Calculated properties

clean (111) facet of Pt, reaction HfCl4 → HfCl3* + Cl* at a full inhibitor layer of pyridine (bound by pyridine → C5H4N* + ½ H2; 4.2 per nm²), 1.67 nm² periodic slab, gas held at 10 Pa / transition-state theory on rev-vdW-DF2//r2SCAN+rVV10 (remark: not checked against measurements; the inhibitors move aside, over an unknown barrier; with estimated vibrations) / Arrhenius activation energy of the reaction from the adsorbed state (250 °C) 1.81 eV / log10 of the rate constant of the reaction from the adsorbed state in s⁻¹ (250 °C) -4.3 / log10 of the reverse rate constant in s⁻¹ (250 °C) 12.2 / log10 of the forward rate per site in s⁻¹, ignoring the reverse reaction (250 °C) -14.1
bare TiN(100) surface, reaction 2 PC4H10O3* → PC4H10O2* + PC4H9O3* + HO* at a full inhibitor layer of butylphosphonic acid (bound by BuPO3H2 → PC4H10O3* + ½ H2; 5.6 per nm²), slab cell with a surface area of 1.78 nm² / transition-state theory on r2SCAN+rVV10 (remark: this method missed its lab check on layers' densities and losses; other bonds change too; the products may lie far above their lowest places; with estimated vibrations) / log10 of the reverse rate constant in s⁻¹ (250 °C) 12.1
clean (100) facet of Cu, reaction Hf(NMe2)4 → C8H23HfN4* + H* (by C-H scission; Hf(NMe2)4 = tetrakis(dimethylamido)hafnium) at a full inhibitor layer of butanethiol (bound by BuSH → C4H9S* + ½ H2; 5.9 per nm²), less one molecule per cell,, slab cell with a surface area of 1.01 nm² / r2SCAN+rVV10 (remark: not checked against measurements; a higher saddle may lie on the way; the reference layer relaxed to a lower form) / transition-state energy (relative to the separated reactants) 2.41 eV / activation barrier (from the adsorbed state) 3.09 eV
surface-hydroxylated (-111)-oriented monoclinic HfO2 carrying 2.3 terminally bound and 2.3 bridged OH per nm², reaction O-H* + MoF6 → O-MoF5* + HF (with that O pulled off the surface), 1.31 nm² periodic slab, gas held at 10 Pa / transition-state theory on rev-vdW-DF2//r2SCAN+rVV10 (remark: this method missed its lab check on sticking probabilities; a lower path may exist; includes a rearrangement of the surface; the adsorbed and transition states count from slightly different forms of the surface; the adsorbed molecule has a nearly broken bond; with estimated vibrations) / log10 of the net rate per site in s⁻¹, ignoring competing reactions (150 °C) 4.2 / log10 of the net rate per site in s⁻¹, ignoring competing reactions (250 °C) 4.2 / log10 of the net rate per site in s⁻¹, ignoring competing reactions (350 °C) 4.2 / log10 of the net rate per site in s⁻¹, ignoring competing reactions (450 °C) 4.1
bare cubic TaN(100), distorted, tris(acetylacetonato)ruthenium adsorbed, 1.54 nm² cell, gas at 10 Pa / transition-state theory on optB88-vdW//r2SCAN+rVV10 (remark: not checked against measurements; a structure isn't fully relaxed; crowded by its periodic images; its electronic state is in doubt; the adsorbed molecule has a nearly broken bond; the ideal slab's distortion is peculiar to this cell) / log10 of the equilibrium fractional coverage by the intact molecule, ignoring reactions (250 °C) 0.0
clean (110) facet of Ta, reaction Hf(NMe2)4 → HfC6H18N3* + C2H5N* + H* (in which further bonds part too; Hf(NMe2)4 = tetrakis(dimethylamido)hafnium), 1.23 nm² periodic slab, gas held at 10 Pa / transition-state theory on optB88-vdW//r2SCAN+rVV10 (remark: r2SCAN+rVV10 missed its lab check on sticking probabilities; with estimated vibrations) / log10 of the rate constant of the reaction from the adsorbed state in s⁻¹ (250 °C) 7.3
hydroxylated m-ZrO2(-111) with 4.5 × 10¹⁴ bridging OH/cm², reaction O-H* + MoO2(acac)2 → O-MoO(OH)(acac)2* (MoO2(acac)2 = bis(acetylacetonato)dioxomolybdenum), 1.33 nm² periodic slab, gas held at 10 Pa / transition-state theory on optB88-vdW//r2SCAN+rVV10 (remark: r2SCAN+rVV10 missed its lab check on sticking probabilities; crowded by its periodic images; includes a rearrangement of the surface; with estimated vibrations) / log10 of the rate constant of the reaction from the adsorbed state in s⁻¹ (250 °C) 0.4
clean (10-10) facet of Ru, reaction MoOCl4 → MoOCl3* + Cl*, slab cell with a surface area of 0.92 nm² / RPBE//r2SCAN+rVV10 (remark: not checked against measurements; its electronic state is in doubt; other bonds change too; r2SCAN+rVV10's magnetism here may be an artefact) / reaction energy (from the separated reactants to the adsorbed products, with the surface annealed) -4.23 eV
clean (110) facet of W, reaction Mo(MeCp)(CO)2(NO) → O* + C8H7MoNO2* (Mo(MeCp)(CO)2(NO) = dicarbonyl(methylcyclopentadienyl)(nitrosyl)molybdenum) at a full inhibitor layer of butanethiol (bound by BuSH → C4H9S* + ½ H2; 6.1 per nm²), 1.48 nm² periodic slab, gas held at 10 Pa / transition-state theory on optB88-vdW//r2SCAN+rVV10 (remark: not checked against measurements; a structure isn't fully relaxed; from a constrained structure, not a true saddle; the inhibitors move aside, over an unknown barrier; with estimated vibrations) / Arrhenius activation energy of the reaction from the adsorbed state (250 °C) 5.00 eV / log10 of the rate constant of the reaction from the adsorbed state in s⁻¹ (250 °C) -39.3 / log10 of the reaction probability per collision (250 °C) -52.7
clean (110) facet of Mo, MoO2Cl2 adsorbed on a full inhibitor layer of phenylphosphonic acid (bound by PhPO3H2 → PC6H6O3* + ½ H2; 2.0 per nm²), slab cell with a surface area of 1.54 nm² / transition-state theory on r2SCAN+rVV10 (remark: not checked against measurements; with estimated vibrations) / Arrhenius activation energy of molecular desorption (400 °C) 2.50 eV / log10 of the prefactor of molecular desorption in s⁻¹ (400 °C) 18.2 / log10 of the rate constant of molecular desorption in s⁻¹ (250 °C) -6.0 / log10 of the rate constant of molecular desorption in s⁻¹ (400 °C) -0.6 / log10 of the rate constant of molecular desorption in s⁻¹ (550 °C) 2.8
Si(100)-(2×1), with one H on each dimer atom, reaction C4H10O3P* + H2O → BuPO3H2 + OH* at a full inhibitor layer of butylphosphonic acid (bound by BuPO3H2 + H* → PC4H10O3* + H2; 5.1 per nm²), 1.18 nm² cell / ωB97M-V//r2SCAN+rVV10 (remark: r2SCAN+rVV10 missed its lab check on layers' densities and losses) / activation barrier (from the adsorbed state) 1.19 eV / transition-state energy (relative to the separated reactants) 0.74 eV / reaction energy (from the separated reactants to the adsorbed products) -0.49 eV / reaction energy (from the separated reactants to the separated products) 0.83 eV / desorption energy of the gaseous product 1.32 eV
amorphous Al2O3 with 7.2 F per nm², tetrakis(dimethylamido)hafnium adsorbed on a full inhibitor layer of (dimethylamino)trimethylsilane (bound by SiMe3(NMe2) → SiMe3(NMe2)*; 0.9 per nm²), 1.11 nm² cell / HSE06-D3(BJ)//r2SCAN+rVV10 (remark: not checked against measurements; crowded by its periodic images; includes a rearrangement of the surface; one patch of a glass that a learned potential made; the slab has a lower form) / molecular adsorption energy (negative if bound) -1.08 eV
β-Si3N4(0001) with Si-H and NH surface densities of 6.0 and 6.0 nm⁻², reaction N-H* + RuCp2 → N-Ru(C5H5)* + CpH (RuCp2 = bis(cyclopentadienyl)ruthenium), slab cell with a surface area of 1.50 nm² / HSE06-D3(BJ)//r2SCAN+rVV10 (remark: not checked against measurements; other bonds change too) / reaction energy (from the separated reactants to the separated products) 1.66 eV
amorphous SiO2 with 4.1 OH per 100 Å² of surface, dicarbonyl(cyclopentadienyl)(ethyl)ruthenium adsorbed on a full inhibitor layer of acetic acid (bound by AcOH + OH* → C2H3O2* + H2O; 3.4 per nm²), less one molecule per cell,, 1.45 nm² periodic slab, gas held at 10 Pa / transition-state theory on r2SCAN+rVV10 (remark: not checked against measurements; one patch of a glass that a learned potential made; the slab has a lower form; with estimated vibrations) / log10 of the equilibrium fractional coverage by the intact molecule, ignoring reactions (250 °C) -7.7
bare Ru(0001) versus aminated monoclinic HfO2(001), with 3.8 bridging NH2 and 3.8 bridging OH per nm², initial uptake of tricarbonyl(trimethylenemethane)ruthenium with no inhibitor, precursor partial pressure 10 Pa / transition-state theory on optB88-vdW//r2SCAN+rVV10 (no better than guessing on published processes) (remark: r2SCAN+rVV10 missed its lab check on sticking probabilities; first steps on ideal surfaces, not a film's selectivity; the slab has a lower form; this approach missed its lab check on selectivity; uptake on Ru(0001) may be too high; uptake on nitrided HfO2 may be too low) / log10 of the uptake rate on Ru(0001) over that on nitrided HfO2 (150 °C) 15.2 / log10 of the uptake rate on Ru(0001) over that on nitrided HfO2 (250 °C) 13.1 / log10 of the uptake rate on Ru(0001) over that on nitrided HfO2 (350 °C) 11.5
4H-SiC(0001), with one H on each top Si atom, reaction Ru(PhEt)(Et-chd) → Ru(PhEt)* + Et-chd (Ru(PhEt)(Et-chd) = (1-ethyl-1,4-cyclohexadiene)(ethylbenzene)ruthenium), 0.98 nm² cell, gas at 10 Pa / transition-state theory on r2SCAN+rVV10 (remark: not checked against measurements; on the hexagonally stacked one of this polytype's two terraces) / Arrhenius activation energy of desorption of the gaseous product (250 °C) 0.37 eV / log10 of the prefactor of desorption of the gaseous product in s⁻¹ (250 °C) 16.6 / log10 of the rate constant of desorption of the gaseous product in s⁻¹ (250 °C) 13.0
hydrogen-passivated Si0.5Ge0.5(100)-(2×1) surface with a single H on every dimer atom, reaction Si-H* + Hf(NEtMe)4 → Si-Hf(NEtMe)3* + HNEtMe (Hf(NEtMe)4 = tetrakis(ethylmethylamido)hafnium), 1.22 nm² periodic slab, gas held at 10 Pa / transition-state theory on optB88-vdW//r2SCAN+rVV10 (remark: r2SCAN+rVV10 missed its lab check on sticking probabilities; crowded by its periodic images; one random arrangement of the alloy; with estimated vibrations) / log10 of the net rate per site in s⁻¹, ignoring competing reactions (150 °C) 1.1 / log10 of the net rate per site in s⁻¹, ignoring competing reactions (250 °C) 0.0 / log10 of the net rate per site in s⁻¹, ignoring competing reactions (350 °C) -0.7 / log10 of the net rate per site in s⁻¹, ignoring competing reactions (450 °C) -1.1
a-MoO3 surface (4.1 OH nm⁻²) representing the native oxide of molybdenum, reaction O-[C4H12NSi]* + Ru(EtCp)2 → O-Ru(EtCp)* + [C4H12NSi]EtCp (Ru(EtCp)2 = bis(ethylcyclopentadienyl)ruthenium) at a full inhibitor layer of bis(dimethylamino)dimethylsilane (bound by SiMe2(NMe2)2 + H* → SiC4H12N* + C2H7N; 2.0 per nm²), less one molecule per cell,, 1.46 nm² periodic slab, gas held at 10 Pa / transition-state theory on HSE06-D3(BJ)//r2SCAN+rVV10 (remark: not checked against measurements; from a constrained structure, not a true saddle; its electronic state is in doubt; one patch of a glass that a learned potential made; the adsorbed precursor is ionized, so this holds only at about one per cell; with estimated vibrations) / log10 of the rate constant of the reaction from the adsorbed state in s⁻¹ (250 °C) -22.6
amorphous WO3 with 4.1 OH per nm² (a model of tungsten's native oxide), carrying the product of O-H* + Mo(cht)(CO)3 → O-Mo(CO)3(cht·H)*, reaction Mo(CO)3(cht·H)* + H2 → MoH(CO)3* + cht·H2, slab cell with a surface area of 1.46 nm² / optB88-vdW//r2SCAN+rVV10 (remark: not checked against measurements; a higher saddle may lie on the way; one patch of a glass that a learned potential made; the precursor's own reaction is doubtful) / activation barrier (from the adsorbed state) 1.29 eV / transition-state energy (relative to the separated reactants) 1.16 eV
hexagonal La2O3(0001) surface with a hydroxyl density of 10.0 OH/nm², reaction Hf(NMe2)4 → Hf(NMe2)3* + NMe2* (Hf(NMe2)4 = tetrakis(dimethylamido)hafnium), 1.20 nm² periodic slab, gas held at 10 Pa / transition-state theory on HSE06-D3(BJ)//r2SCAN+rVV10 (remark: r2SCAN+rVV10 missed its lab check on sticking probabilities; a lower path may exist; includes a rearrangement of the surface; the product can fall back, so it assumes a further step that takes 1 s; the slab has a lower form; the surface has many forms, and lower ones may exist; with estimated vibrations) / log10 of the net rate per site in s⁻¹, ignoring competing reactions (150 °C) -4.0 / log10 of the net rate per site in s⁻¹, ignoring competing reactions (250 °C) -3.6 / log10 of the net rate per site in s⁻¹, ignoring competing reactions (350 °C) -6.1 / log10 of the net rate per site in s⁻¹, ignoring competing reactions (450 °C) -8.2
bare TiC(100) surface, RuO4 adsorbed, slab cell with a surface area of 1.21 nm² / rev-vdW-DF2//r2SCAN+rVV10 (remark: not checked against measurements; a structure isn't fully relaxed) / molecular adsorption energy (negative if bound) -3.92 eV